Simulation summary

Crystal & Case & Functional & Remark & log10 of the frequency factor in s⁻¹ at 25 °C, zero-point term included & log10 of the frequency factor in s⁻¹ at 400 °C, zero-point term included & log10 of the frequency factor in s⁻¹ at 900 °C, zero-point term included \\
\hline
amorphous Zr2Al2O7 & reaction Al-O + H2O → Al-OH + H-O of one molecule with one Al-O bond, at one 1.81 Å bond picked as typical, with the attacked Al bonded to 5 O, and the leaving O to 1 Al and 2 Zr at angles of 112° and 133° to the bond & transition-state theory on r2SCAN+rVV10 & not checked against measurements; a learned potential made the glass; other bonds change too; includes the molecule's move from another atom, where it may react more easily; rough, as the saddle's unstable mode wasn't resolved; the attacked bond doesn't fully break; a higher saddle may lie on the way; no tunnelling or back reaction & 13.4 & 13.2 & 13.1 \\